Within r2SCAN, the (111) surface of Ge3N4 [P-43m] (remark: may be polar) is found to have a surface energy of 1.80 J/m².
Within r2SCAN+rVV10, YAg3Te3 [No. 160] is found to have a computed band gap of 0.42 eV.